Computed values

r2SCAN+rVV10 run on amorphous SiO2 surface with 1.4 free OH/nm², etch step (*O)2Si(OH)2 + H2O(g) + H2O(g) → (*O)Si(OH)3 + *OH + H2O(g) (H2O breaking the Si-O back bond, with a second H2O as the proton's relay; once the site has reacted with 1 H2O), at the Si that starts bonded to O at 1.61, O at 1.62, O at 1.63 and O at 1.63 Å, whose 1.63 Å bond breaks, 1.45 nm² cell (remark: one patch of a glass that a learned potential made; one site of one small amorphous model; the surface is metastable, as it has a lower form) finished: ZPE(TS) − ZPE(adsorbed reactant) = 0.03 eV, ΔZPE (separated reactants → TS) = 0.25 eV, ΔZPE for co-adsorption of both molecules prior to reaction = 0.22 eV, ZPE correction to the reaction energy (separated reactants → separated products) = 0.09 eV